{"formula": "BaTlAs", "sg": "P3m1", "case": "(11-20) surface, 9.2 Å film", "xc": "HISS+SOC", "electron affinity (EA) [eV]": 2.62}
{"formula": "Ga3Al2P5", "sg": "Imm2", "case": "(100) facet, 5.8 Å thick film", "xc": "DFT-HSE06", "electron affinity (EA) [eV]": 4.87}
{"formula": "AgNi2GaF8", "sg": "Cmmm", "case": "(100) surface, 10.0 Å film", "xc": "DFT-r2SCAN", "electron affinity (EA) [eV]": 5.46}
{"formula": "KNa2VO4", "case": "slab cut parallel to the (100) plane, slab thickness of about 14 Å, indexed in the ordered cell, O atoms nearest the surface replaced with Se", "xc": "DFT (LDA)", "electron affinity (EA) [eV]": 4.71}
{"formula": "B2NP", "sg": "Pmc2_1", "case": "(110) facet, 10.0 Å thick film", "xc": "DFT-HSE06", "electron affinity (EA) [eV]": 3.83}
{"formula": "PaCl4", "sg": "I4_1/amd", "case": "(001) facet, 9.4 Å thick film", "xc": "DFT-r2SCAN", "electron affinity (EA) [eV]": 4.77}
{"formula": "Sn3Ge2Si", "sg": "I-4m2", "case": "(100) facet, hydrogen-terminated film, 8.6 Å thick", "xc": "SCAN+rVV10", "electron affinity (EA) [eV]": 3.71}
{"formula": "BiCoO3", "sg": "Pnma", "case": "(100) facet, 10.9 Å thick film", "xc": "v2-sregTM", "electron affinity (EA) [eV]": 4.67}